Within r2SCAN+rVV10//rev-vdW-DF2, the reaction CHC(O)O* + O* → CC(O)O* + OH* on Ir(100) (remark: not checked against measurements) is found to have an energy change of the surface reaction, each species adsorbed on its own of 0.21 eV.
Within hybrid DFT (HSE06), Mg on Hf's site next to Ti on Hf's site in HfO2 (Pca21) (charge -1, spin 1/2, about C1 symmetry, nucleus: O with 3 Hf at 2.03 to 2.22 Å, 2.58 Å from the atom with the most spin) (remark: this charge is never the stable one; the electron may be partly the host's own) is found to have a Np↑ − Np↓ in the atom's PAW sphere of 0.063 electrons.
Within PBEsol + Landauer transport, the P-decorated Σ19 (331)[1-10] symmetric tilt GB in face-centred cubic Cu (substituting for Cu, 3.59 solute atoms per nm²) (remark: the same calculation in r2SCAN missed its lab check on pure metals' clean boundaries; may not be converged) is found to have an excess specific resistance relative to the clean boundary of 0.177 fΩ m², a specific resistance of 0.429 fΩ m², a mean electron reflection probability of 33.2 % and an area-normalised Landauer conductance, G/A of 0.7730 ×10¹⁵ S/m².
TaCl5* → TaCl4* + Cl* over Al-terminated Al3Ta(110) in the presence of 5.0 C2H5 per nm² (1.4 nm² cell) was studied in optB88-vdW//rev-vdW-DF2 (remark: the same calculation in rev-vdW-DF2 missed its lab check on clean surfaces' barriers; the layer rearranges into a higher form than its reference, and a lower one may exist; no saddle was found on the path), where its Ea along the proposed path (from the adsorbed reactant) equals 0.91 eV and its E_max of the proposed path vs. gas-phase reactant equals 0.32 eV.
Within LAK on r2SCAN geometries, an O atom (bonded to 1 In and 2 Ga; 2.93 Å from the defect) at interstitial H (charge -1; as H on metal; nearest metals Ga at 1.5 Å, Ga at 2.4 Å, Ga at 2.8 Å, Ga at 3.1 Å and Ga at 3.3 Å) in amorphous In-Ga-Zn oxide (In:Ga:Zn = 2:3:1) (remark: such values missed their lab check; a learned potential made the glass; usually not the lowest form at this charge; includes a lasting rearrangement of the glass) is found to have a ¹⁷O C_Q of 3.95 MHz.
An In atom (with a share of the trapped electrons; neighbours O at 2.12, 2.18, 2.26 and 2.45 Å; nearest metal Ga at 3.10 Å; 1.76 Å from the defect) at an O vacancy (charge 0; the missing O was bonded to 2 In and 1 Ga; nearest metals In at 1.5 Å, In at 1.8 Å, Ga at 2.2 Å, In at 3.6 Å and Ga at 3.7 Å) in amorphous InGaZnO_x (In/Ga/Zn molar ratio 3/2/1) was studied in HSE06 ΔSCF on r2SCAN geometries (remark: not checked against measurements; a learned potential made the glass; the structure isn't a minimum in HSE06), where its ΔBE(In 3d) relative to the In mean in the defect-free film equals -0.28 eV.
Within HSE06 on r2SCAN geometries, a Zn atom (neighbours O at 1.90, 1.90, 2.10 and 2.19 Å; nearest metal Zn at 3.05 Å; 4.84 Å from the defect) at an O vacancy holding one H (charge 0; as H on metal; the missing O was bonded to 1 Ga and 3 Zn; nearest metals Zn at 1.8 Å, Zn at 1.9 Å, Ga at 1.9 Å, Ga at 2.9 Å and Zn at 3.0 Å) in non-crystalline Ga-Zn oxide of metal composition Ga:Zn = 1:1 (remark: a learned potential made the glass; it may ionize in a larger cell; this form is never the stable one in HSE06) is found to have a s-like net spin within the atom's PAW radius of 0.007 electrons, a np↑ − np↓ within the atomic PAW sphere of 0.002 electrons and a net spin of d character in the atom's projector augmented-wave sphere of 0.001 electrons.
Decohesion between adjacent (101) planes in Bi2O2Se (I4/mmm, no. 139) (anti-ThCr2Si2-type structure, cut between atomic planes 1.10 Å apart, with Bi outermost on both sides) was studied in DFT (r2SCAN) (remark: on a k-mesh that may miss the band edges), where its calculated band gap at large rigid separation equals 0.82 eV.
Within optB86b-vdW, monolayer PtSSe on monolayer HfS2, Se-Pt-S from the bottom, in the stacking halfway between AbC AbC and AbC BcA (sites lettered from the bottom, anions in capitals, strained to a common lattice) (remark: not checked against measurements; sensitive to the choice of valence shells) is found to have a relative energy with respect to AbC AbC stacking of 23.99 meV per unit cell and a vertical distance between the nearest atomic planes of adjacent layers of 3.141 angstrom.
Within HSE06-D3(BJ)//r2SCAN+rVV10 with a ωB97M-V cluster correction, the reaction CH3* + H* → CH4(g) (recombinative desorption) at two top atoms that face each other across a trough (Ge-CH3 and Ge-H) on otherwise H-covered Ge(110) (1.36 nm² cell) (remark: r2SCAN+rVV10 missed its lab check on barriers; a state with two lone dangling bonds may have a lower, spin-polarized form) is found to have an Ea from the start of the path of 2.81 eV.
An O atom (bonded to 1 In, 1 Ga and 1 Zn; 3.18 Å from the defect) at an O vacancy (charge 0; the missing O was bonded to 1 In, 1 Ga and 1 Zn; nearest metals Ga at 1.5 Å, In at 1.6 Å, Zn at 2.2 Å, Ga at 3.3 Å and Ga at 3.6 Å) in amorphous InGaZnO_x (In/Ga/Zn molar ratio 1/4/1) was studied in DFT (r2SCAN) (remark: such values missed their lab check; a learned potential made the glass), where its ¹⁷O C_Q equals 6.00 MHz and its EFG asymmetry parameter η equals 0.11.
Within LAK on r2SCAN geometries, an O atom (bonded to 1 In and 3 Zn; to 2 In and 2 Zn without the defect; 3.23 Å from the defect) at interstitial H (charge -1; as H on metal; nearest metals Zn at 1.7 Å, In at 1.9 Å, Zn at 2.8 Å, Zn at 3.0 Å and Zn at 3.4 Å) in non-crystalline In-Zn oxide of metal composition In:Zn = 2:1 (remark: such values missed their lab check; a learned potential made the glass; usually not the lowest form at this charge; includes a lasting rearrangement of the glass; the sign means little, as η is near 1) is found to have a ¹⁷O C_Q of 1.89 MHz.